## Zn in place of one Ni atom 1.4 Å below the Al-terminated NiAl(100) surface
BEEF-vdW on rescaled rev-vdW-DF2 geometries results
remark: the same calculation in rev-vdW-DF2 missed its lab check on pure metals
solute segregation energy (zero at the corresponding site 4.3 Å deep, negative where this site is more stable): -0.05 eV

## platinum in Fm$\bar{3}$m, Sb on Pt's site at the top of the slip by 1/6[11-2] on (111)
DFT-r2SCAN results
remark: not checked against measurements
E$_{seg}$ at the site nearest the fault plane, negative for binding: -0.200 eV
change in fault energy per 1% of sites, estimated for a dilute random solid solution: -9.9 mJ/m²

## zirconium in P6$_{3}$/mmc, S on Zr's site at the I2 stacking fault on (0001)
RPBE on r²SCAN geometries results
remark: not checked against measurements; a lower structure may be missing; may be too low, as whole planes slid
E$_{seg}$ at the site nearest the fault plane, negative for binding: -0.390 eV
fault segregation energy on the r2SCAN ground-state site near the fault, not the most stable site in this method, negative means binding: -0.349 eV

## osmium in P6$_{3}$/mmc, Cu on Os's site at the I2 stacking fault on (0001)
RPBE on r²SCAN geometries results
remark: not checked against measurements; the reference site may not be converged
E$_{seg}$ at the site nearest the fault plane, negative for binding: -0.434 eV

## TiN in Fm-3m, Ni on Ti's site at the coherent twin boundary through the cations on (111)
DFT-r2SCAN results
remark: not checked against measurements
E$_{seg}$ at the site nearest the fault plane, negative for binding: 0.141 eV
E$_{seg}$ at the most stable site near the fault, negative for binding: -0.019 eV
change in fault energy per 1% of sites, estimated for a dilute random solid solution: 1.3 mJ/m²

## single substitutional Co impurity in the surface plane of Ru(10$\bar{1}$1)
RPBE on rescaled rev-vdW-DF2 geometries results
remark: the same calculation in rev-vdW-DF2 missed its lab check on pure metals; reference state: a lower magnetic state may have been missed
solute segregation energy (zero at the corresponding site 4.4 Å deep, negative where this site is more stable): -0.34 eV

## Sb in place of one Ti atom 4.2 Å below the Si-terminated C49-TiSi2(021) surface, axes a < c < b
rev-vdW-DF2 results
remark: this method missed its lab check on pure metals; the real surface would probably be partly covered by its own adatoms; reference state: metastable, as a structure with a displaced host atom lies over 1 eV lower
solute segregation energy (zero at the corresponding site 4.5 Å deep, negative where this site is more stable): 0.25 eV

## Zr in place of one Ni atom 0.7 Å below the Ni-terminated δ-Ni2Si(100) surface, axes b < a < c
RPBE on rescaled rev-vdW-DF2 geometries results
remark: the same calculation in rev-vdW-DF2 missed its lab check on pure metals; reference state: a whole plane shifted sideways, so it may depend on the slab's size
solute segregation energy (zero at the corresponding site 3.8 Å deep, negative where this site is more stable): -0.57 eV

## silver in Fm$\bar{3}$m, Zn on Ag's site at the coherent twin boundary on (111)
r²SCAN (VASP) results
remark: not checked against measurements
E$_{seg}$ at the site nearest the fault plane, negative for binding: -0.011 eV

## ruthenium aluminide in Pm$\bar{3}$m, Ge on Ru's site at the top of the slip by [001] on (110)
PBEsol on r²SCAN geometries results
remark: not checked against measurements; the straight path's top, though a path that relaxes sideways is lower
fault segregation energy on the r2SCAN ground-state site near the fault, not the most stable site in this method, negative means binding: 0.008 eV

## one Ir-for-Si substitution 2.7 Å deep in IrSi(011) with Si termination, indexed with b < a < c
r²SCAN+rVV10 on rescaled rev-vdW-DF2 geometries results
remark: the same calculation in rev-vdW-DF2 missed its lab check on pure metals; a whole plane shifted sideways, so it may depend on the slab's size; reference state: a whole plane shifted sideways, so it may depend on the slab's size
solute segregation energy (zero at the corresponding site 4.5 Å deep, negative where this site is more stable): 0.42 eV

## zirconium nitride in Fm$\bar{3}$m, Pd on Zr's site at the coherent twin boundary through the cations on (111)
PBEsol on r²SCAN geometries results
remark: not checked against measurements; the reference site may not be converged; a lower structure may be missing
E$_{seg}$ at the site nearest the fault plane, negative for binding: -0.010 eV
fault segregation energy on the r2SCAN ground-state site near the fault, not the most stable site in this method, negative means binding: 0.134 eV

## Ir in place of one Si atom in the top plane of the Co/Si-terminated CoSi(100) surface
r²SCAN+rVV10 on rescaled rev-vdW-DF2 geometries results
remark: the same calculation in rev-vdW-DF2 missed its lab check on pure metals; the slab may have a lower magnetic state
solute segregation energy (zero at the corresponding site 4.4 Å deep, negative where this site is more stable): -0.61 eV

## C in Fd-3m, N on C's site at the intrinsic stacking fault on (111), charge +1
PBEsol on rescaled r²SCAN geometries (VASP) results
remark: not checked against measurements
E$_{seg}$ at the site nearest the fault plane, negative for binding: 0.023 eV
E$_{seg}$ at the most stable site near the fault, negative for binding: 0.009 eV

## Hf_Si in ScSi(010) (Sc-terminated, site depth 2.1 Å), b > a > c, Hf off-site after relaxation
r²SCAN+rVV10 on rescaled rev-vdW-DF2 geometries results
remark: the same calculation in rev-vdW-DF2 missed its lab check on pure metals; a host atom moved far off its site; reference state: run without spin, though it may be magnetic
solute segregation energy (zero at the corresponding site 5.4 Å deep, negative where this site is more stable): -0.71 eV

## W in Im-3m, Ta on W's site at the coherent twin boundary on (112)
PBEsol on r²SCAN geometries results
remark: not checked against measurements
E$_{seg}$ at the site nearest the fault plane, negative for binding: 0.022 eV